First-principles data

We ran r2SCAN-D4//ωB97X-D3(BJ) on the reactant complex of the gas-phase abstraction ZrCl4 + GeH3 → ZrCl3 + GeH3Cl (doublet) (remark: not checked against measurements) and found that its enthalpy at 298 K relative to the separated reactants is -20.0 kJ/mol.
We ran PBE0-D3(BJ)//ωB97X-D3(BJ) on the product complex of the gas-phase abstraction Al(CH3CH(CH3)O)(CH3)2 + NH2 → Al(CH3C(CH3)O)(CH3)2 + NH3 (in the doublet electronic state) (remark: not checked against measurements) and found that its enthalpy at 298 K relative to the separated reactants is -176.2 kJ/mol.
We ran ωB97M-V//ωB97X-D3(BJ) on the In(CH$_3$)$_3$·CH$_3$C(O)OH adduct preceding gas-phase protolysis to In(CH$_3$C(O)O)(CH$_3$)$_2$ and CH$_4$ (singlet spin state) (remark: not checked against measurements) and found that its enthalpy at 298 K relative to the separated reactants is -54.7 kJ/mol.
We ran PBE0-D3(BJ)//ωB97X-D3(BJ) on the product complex of the gas-phase abstraction TaH3Cp2 + F → TaH2Cp2 + HF (doublet) (remark: not checked against measurements; strong spin-orbit coupling is left out) and found that its enthalpy at 298 K relative to the separated reactants is -335.3 kJ/mol.
We ran PW6B95-D3(BJ)//ωB97X-D3(BJ) on the reactant-side minimum of the gas-phase abstraction Sc(N(CH$_3$)$_2$)3 + H = Sc(CH$_3$NCH$_2$)(N(CH$_3$)$_2$)2 + H$_2$ (in the doublet electronic state) (remark: not checked against measurements) and found that its enthalpy at 298 K relative to the separated reactants is -98.5 kJ/mol.
We ran ωB97M-V//ωB97X-D3(BJ) on the reactant complex of the gas-phase abstraction Rh(Me-amd)(CO)2 + NH2 → Rh(CH3NC(CH3)NCH2)(CO)2 + NH3 (doublet; Me-amd: N,N'-dimethylacetamidinate) (remark: not checked against measurements) and found that its enthalpy at 298 K relative to the separated reactants is -18.5 kJ/mol.
When the reactant complex of the gas-phase abstraction Rh(Me-amd)(CO)2 + CH3 → Rh(CH3NC(CH3)NCH2)(CO)2 + CH4 (doublet; Me-amd: N,N'-dimethylacetamidinate) is calculated with PBE0-D3(BJ)//ωB97X-D3(BJ) (remark: not checked against measurements), the enthalpy at 298 K relative to the separated reactants is 5.5 kJ/mol.
When the reactant complex of the gas-phase abstraction Rh(MeCp)(chd) + Cl → Rh(cyclo[CH2CHCHCHCHCH])(MeCp) + HCl (doublet; chd: 1,3-cyclohexadiene) is calculated with ωB97M-V//ωB97X-D3(BJ) (remark: not checked against measurements), the enthalpy at 298 K relative to the separated reactants is -183.7 kJ/mol.
When the reactant complex (RC) of the protolysis Mo(NH$_2$)F$_5$(g) + NH$_3$(g) → Mo(NH$_2$)$_2$F$_4$(g) + HF(g) (singlet spin state) is calculated with r2SCAN-D4//ωB97X-D3(BJ) (remark: not checked against measurements), the enthalpy at 298 K relative to the separated reactants is -66.4 kJ/mol.
When the product complex of the gas-phase protolysis Hf(N(CH3)2)4 + CH3OH → Hf(N(CH3)2)3(CH3O) + HN(CH3)2 (singlet) is calculated with PBE0-D3(BJ)//ωB97X-D3(BJ) (remark: not checked against measurements), the enthalpy at 298 K relative to the separated reactants is -129.5 kJ/mol.
We ran PBE0-D3(BJ)//ωB97X-D3(BJ) on the reactant complex of the gas-phase ligand exchange SiH(N(CH3)2)3 + AlCl3 → SiCl(N(CH3)2)3 + AlHCl2 (singlet spin state) (remark: not checked against measurements) and found that its enthalpy at 298 K relative to the separated reactants is -146.2 kJ/mol.
We ran PBE0-D3(BJ)//ωB97X-D3(BJ) on the product complex of the gas-phase reaction Hf(MeCp)2(CH3)2 + SiH(NH2)3 → HfH(MeCp)(CH3)2 + Si(NH2)3(cyclo[C(CH3)CHCHCHCH]) (singlet; second reactant: a molecular model of a hydride on nitride; surface modeled: silicon nitride) (remark: not checked against measurements) and found that its enthalpy at 298 K relative to the separated reactants is 89.4 kJ/mol.
We ran PW6B95-D3(BJ)//ωB97X-D3(BJ) on the reactant complex of the gas-phase abstraction Co(acac)2 + OH → Co(CH3C(O)CHC(CH2)O)(acac) + H2O (quintet; acac: acetylacetonate) (remark: not checked against measurements) and found that its enthalpy at 298 K relative to the separated reactants is -63.4 kJ/mol.
We ran ωB97M-V//ωB97X-D3(BJ) on the reactant complex of the gas-phase ligand exchange WH2Cl3 + BH3 → WH3Cl2 + BH2Cl (doublet) (remark: not checked against measurements; a structure keeps a stray imaginary mode; strong spin-orbit coupling is left out) and found that its enthalpy at 298 K relative to the separated reactants is -106.1 kJ/mol.
When the reactant complex (RC) of the protolysis InF$_2$I(g) + HI(g) → InFI$_2$(g) + HF(g) (singlet spin state) is calculated with PBE0-D3(BJ)//ωB97X-D3(BJ) (remark: not checked against measurements), the enthalpy at 298 K relative to the separated reactants is -40.2 kJ/mol.
When the product complex of the gas-phase ligand exchange BHBr2 + BH3 → BH2Br + BH2Br (singlet spin state) is calculated with PBE0-D3(BJ)//ωB97X-D3(BJ) (remark: not checked against measurements), the enthalpy at 298 K relative to the separated reactants is -124.8 kJ/mol.
We ran PBE0-D3(BJ)//ωB97X-D3(BJ) on the product complex in the NbCl$_4$ + GeH$_3$Cl abstraction channel of the gas-phase NbCl$_5$ + GeH$_3$ reaction (in the doublet electronic state) (remark: not checked against measurements) and found that its enthalpy at 298 K relative to the separated reactants is -150.1 kJ/mol.
We ran PBE0-D3(BJ)//ωB97X-D3(BJ) on the reactant complex of the gas-phase abstraction Cu(Me-amd) + NH2 → Cu(CH3NC(CH2)NCH3) + NH3 (doublet; Me-amd: N,N'-dimethylacetamidinate) (remark: not checked against measurements) and found that its enthalpy at 298 K relative to the separated reactants is -242.7 kJ/mol.
We ran ωB97M-V//ωB97X-D3(BJ) on the product complex of the gas-phase ligand exchange Ni(acac)2 + Al(CH3)2Cl → Ni(acac)Cl + Al(acac)(CH3)2 (triplet; acac: acetylacetonate) (remark: not checked against measurements; a ground state's spin is unsure) and found that its enthalpy at 298 K relative to the separated reactants is -152.4 kJ/mol.
When the reactant complex of the gas-phase ligand exchange RhCl3 + Si(CH3)3(N(CH3)2) → Rh(N(CH3)2)Cl2 + SiCl(CH3)3 (singlet) is calculated with r2SCAN-D4//ωB97X-D3(BJ) (remark: not checked against measurements; a ground state's spin is unsure), the enthalpy at 298 K relative to the separated reactants is -177.2 kJ/mol.
We ran PBE0-D3(BJ)//ωB97X-D3(BJ) on the reactant complex of the gas-phase protolysis GeCl4 + HN(CH3)2 → GeCl3N(CH3)2 + HCl (singlet) (remark: not checked against measurements) and found that its enthalpy at 298 K relative to the separated reactants is -36.4 kJ/mol.
We ran ωB97M-V//ωB97X-D3(BJ) on an intermediate of the gas-phase ligand exchange RhCl3 + BBr3 → RhBrCl2 + BBr2Cl (singlet, with both the old and the new bonds) (remark: not checked against measurements; a ground state's spin is unsure) and found that its enthalpy at 298 K relative to the separated reactants is -109.8 kJ/mol.
When the reactant complex of the gas-phase oxidative addition Cu(acac) + Si2H6 → Cu(SiH3)2(acac) (singlet; acac: acetylacetonate) is calculated with r2SCAN-D4//ωB97X-D3(BJ) (remark: not checked against measurements), the enthalpy at 298 K relative to the separated reactants is -120.3 kJ/mol.
When the IrCl₃···H₂O₂ precursor complex on the gas-phase protolysis pathway to Ir(OOH)Cl₂ + HCl (2S+1 = 3) is calculated with ωB97M-V//ωB97X-D3(BJ) (remark: not checked against measurements; strong spin-orbit coupling is left out), the enthalpy at 298 K relative to the separated reactants is -111.5 kJ/mol.